{"compound": "periclase (magnesium oxide)", "system": "(B_Mg + Va_Mg) complex, charge-state-specific ground-state geometry", "method": "DD-r2SCAN", "remark": "not checked against measurements", "E(0/-) - E_VBM [eV]": 1.76, "∂(ε(0/-1) − E_VBM)/∂P [meV/GPa]": 1, "pressure derivative of the (0/-1) level depth below the conduction-band minimum [meV/GPa]": 63}